Computed values

[r2SCAN meta-GGA] wolframite InTaO4 (P2/c), +0.5% biaxial strain in the (001) plane: softest optical mode frequency at q = 0 (negative if unstable) = 107.5 cm-1
[DFT (PBEsol)] Ni2In-type MnCoGe, +2.4% biaxial strain in the (10-10) plane, other dimensions held: softest optical mode frequency at q = 0 (negative if unstable) = 103.0 cm-1
[DFT (PBEsol)] MoRuGe (P-6m2): softest optical mode frequency at q = 0 (negative if unstable) = 99.31 cm-1, ab-plane electron-phonon resistivity at 300 K = 13.09 micro-ohm cm, e-ph resistivity at 300 K (I ∥ c) = 14.57 micro-ohm cm, electron-phonon coupling constant λ = 0.277, mean free path of electrons at 300 K = 10.80 nm
[DFT (PBEsol)] MgCd2S3 (P-3m1), +1.5% biaxial strain in the (0001) plane: softest optical mode frequency at q = 0 (negative if unstable) = 77.19 cm-1, average high-frequency dielectric constant = 7.913, static refractive index n(0) averaged over directions = 2.813
[DFT (PBEsol)] MgS (R3m, No. 160): softest optical mode frequency at q = 0 (negative if unstable) = 72.73 cm-1, average high-frequency dielectric constant = 4.141, static refractive index n(0) averaged over directions = 2.035, extraordinary minus ordinary refractive index = 0.018; vs expt.: MgS (halite structure, Fm-3m): refractive index 2.27 (at 589 nm); MgS (rock-salt, Fm-3m): electronic permittivity 5.11
[HSE06 hybrid DFT] Y2GeSi2 (Immm, No. 71): softest optical mode frequency at q = 0 (negative if unstable) = 86.87 cm-1
[PET-OMAD-S (machine-learned potential)] Sc3Ru2Tl (P4/mmm), on the lattice of Sc3Ru2Al: softest optical mode frequency at q = 0 (negative if unstable) = 78.17 cm-1
[SevenNet-l3i5 (machine-learned potential)] Li4TiS4 (I-42m, No. 121): softest optical mode frequency at q = 0 (negative if unstable) = 113.2 cm-1
[PET-OMat-S (machine-learned potential)] orthorhombic WP, +2% biaxial strain in the (010) plane, other dimensions held: softest optical mode frequency at q = 0 (negative if unstable) = 103.0 cm-1
[r2SCAN+D3(BJ)] VCdI4 (C2/m): softest optical mode frequency at q = 0 (negative if unstable) = 52.27 cm-1
[HSE06 hybrid DFT] Cd2Fe3Si (R-3m, No. 166), +0.8% biaxial strain in the (0001) plane: softest optical mode frequency at q = 0 (negative if unstable) = 103.8 cm-1
[DFT (PBEsol)] RbBiS2 (R-3m, No. 166): softest optical mode frequency at q = 0 (negative if unstable) = 53.59 cm-1, direction-averaged lattice contribution to the thermal conductivity at 300 K = 1.859 W/mK, κL (⊥ c, 300 K) = 2.046 W/mK, lattice thermal conductivity parallel to c (300 K) = 1.484 W/mK, orientation-averaged phonon thermal conductivity at 300 K for isotopically pure material = 1.862 W/mK
[HSE06 hybrid DFT] TiRh3 (Pm-3m, No. 221), -3% uniaxial strain along [111]: softest optical mode frequency at q = 0 (negative if unstable) = 162.0 cm-1
[rVV10] LiSO3F (C2/m, No. 12): softest optical mode frequency at q = 0 (negative if unstable) = 10.12 cm-1
[r2SCAN meta-GGA] Ti5VNiPd (Pmm2, No. 25): softest optical mode frequency at q = 0 (negative if unstable) = 144.6 cm-1
[r2SCAN meta-GGA] Ga3P2As (P63mc, No. 186): softest optical mode frequency at q = 0 (negative if unstable) = 44.59 cm-1, direction-averaged lattice contribution to the thermal conductivity at 300 K = 44.06 W/mK, κL (⊥ c, 300 K) = 49.60 W/mK, lattice thermal conductivity parallel to c (300 K) = 32.98 W/mK, orientation-averaged phonon thermal conductivity at 300 K for isotopically pure material = 45.71 W/mK